First-principles data

At the PBEsol level, cubic NaSrCdBi in F4̄3m shows a lowest Γ-point phonon frequency excluding acoustic modes (imaginary reported as negative) of 50.72 cm^-1.

At the GAM level, cubic ScIrCoIn in F4̄3m shows a lowest Γ-point phonon frequency excluding acoustic modes (imaginary reported as negative) of 164.1 cm^-1.

At the HISS level, Z-phase TaCrN in P4/nmm (+1% (100) biaxial strain) shows a lowest Γ-point phonon frequency excluding acoustic modes (imaginary reported as negative) of 116.2 cm^-1.

At the rVV10 level, rhombohedral Ti₃S₃Se₂Te in R3 (under 2 GPa pressure) shows a lowest Γ-point phonon frequency excluding acoustic modes (imaginary reported as negative) of 100.2 cm^-1.

According to rVV10, monoclinic BiSb₃Se₄Te₂ in Pm has a lowest Γ-point phonon frequency excluding acoustic modes (imaginary reported as negative) of 35.54 cm^-1.

At the PBEsol level, monoclinic In₂O₃ in C2/m shows a lowest Γ-point phonon frequency excluding acoustic modes (imaginary reported as negative) of 43.84 cm^-1.

According to PBEsol, In3GaSbAs3 in Amm2 (+2.4% biaxial strain in the (100) plane) has a lowest Γ-point phonon frequency excluding acoustic modes (imaginary reported as negative) of 42.40 cm^-1.

According to rVV10, triclinic ZnCdAl₂Cl₈ in P1 has a lowest Γ-point phonon frequency excluding acoustic modes (imaginary reported as negative) of 32.43 cm^-1.

According to r²SCAN, tetragonal Zn₂SnGeN₄ in I4̄ has a lowest Γ-point phonon frequency excluding acoustic modes (imaginary reported as negative) of 155.3 cm^-1.

At the HSE03 level, hexagonal ZrNi₂Zn₃ in P6/mmm shows a lowest Γ-point phonon frequency excluding acoustic modes (imaginary reported as negative) of 34.97 cm^-1.

At the PET-OMat-S (machine-learned potential) level, orthorhombic TiMo₂ in Cmmm shows a lowest Γ-point phonon frequency excluding acoustic modes (imaginary reported as negative) of 128.5 cm^-1.

According to PBEsol, monoclinic InGaAl₂P₄ in Cm ((001) in-plane biaxial strain of -4.5%, no out-of-plane cell relaxation) has a lowest Γ-point phonon frequency excluding acoustic modes (imaginary reported as negative) of 46.52 cm^-1, a one-third of the trace of the high-frequency dielectric tensor of 9.285 and a static refractive index n(0) averaged over directions of 3.047.

At the PBEsol level, orthorhombic Al₃Ni₂ in Immm ((100) in-plane biaxial strain of +2%, no out-of-plane cell relaxation) shows a lowest Γ-point phonon frequency excluding acoustic modes (imaginary reported as negative) of 78.17 cm^-1.

According to r²SCAN, rhombohedral Ga₃AlN₄ in R3m (-1.6% axial strain in the [112̄0] direction) has a lowest Γ-point phonon frequency excluding acoustic modes (imaginary reported as negative) of 105.5 cm^-1.

At the PBEsol level, MgCd6Se6Te in R3m shows a lowest Γ-point phonon frequency excluding acoustic modes (imaginary reported as negative) of 17.82 cm^-1.

According to PET-OMat-S (machine-learned potential), tetragonal ZnGa₂SnAs₄ in I4̄2m has a lowest Γ-point phonon frequency excluding acoustic modes (imaginary reported as negative) of 59.00 cm^-1.